Simulation summary

With HSE06 on r²SCAN geometries, we obtain for an In atom (bonded to 6 O at 2.13 to 2.42 Å) in amorphous InGaZnO4 cooled from the melt at 3 K/ps (defect-free, melt-quenched sample 7) (remark: such values missed their lab check, which had only other elements; a learned potential made the glass) a quadrupole coupling C_Q of ¹¹⁵In of 202 MHz.